First-principles data

We ran r²SCAN with HSE06 band edges on BeTe(110) contacted by Zr (remark: this method failed a lab check: a barrier's change between two contacts on one III–V crystal; this method failed a lab check: a barrier's change between two nitrides or other such compounds on Si or Ge) and found that its n-type Schottky barrier is 1.29 eV and its p-type Schottky barrier is 1.12 eV.
When Cmcm Nb2B3(010) on P63mc AlN(10-10) is calculated with r²SCAN+rVV10, the shortest distance across the interface is 2.44 Å and the interface dipole (ID) is 0.855 eV.
We ran r²SCAN+rVV10 with HSE06 band edges on Ti(0001) on ZrO2-terminated BaZrO3(001) and found that its n-type Schottky barrier is 0.545 eV.
When the rock-salt MgO(100)/anti-Ruddlesden-Popper Ca4P2O(001) heterointerface, fit 2 is calculated with r²SCAN+rVV10 with HSE06 band edges, the valence band offset Ev(MgO) − Ev(Ca4P2O) is -2.56 eV and the conduction band offset Ec(MgO) − Ec(Ca4P2O) is 2.10 eV.
We ran r²SCAN on a Hf electrode on a-ZrO2 (remark: a learned potential made the glass; this method failed a lab check: effective work function on HfO₂) and found that its eWF is 3.73 eV.
We ran r²SCAN+rVV10 with HSE06 band edges on Fm-3m TiN(100) on Cmcm YBO3(100) (remark: this method failed a lab check: a barrier's change between two metals on one substrate) and found that its n-type Schottky barrier is 2.86 eV and its p-type Schottky barrier is 4.26 eV.
We ran a dielectric-dependent hybrid + spin-orbit coupling on β-Al0.25In0.25Ga1.5O3/β-Al0.5In0.5GaO3 on β-Al0.25In0.25Ga1.5O3(−201) (remark: this method failed a lab check: barrier for holes) and found that its valence band offset Ev(β-Al0.25In0.25Ga1.5O3) − Ev(β-Al0.5In0.5GaO3) is -0.251 eV.
When BeTe(001) contacted by GdSi is calculated with r²SCAN with HSE06 band edges (remark: this method failed a lab check: a barrier's change between two contacts on one III–V crystal; this method failed a lab check: a barrier's change between two nitrides or other such compounds on Si or Ge; 4f levels left out), the n-type Schottky barrier is 1.17 eV and the p-type Schottky barrier is 1.24 eV.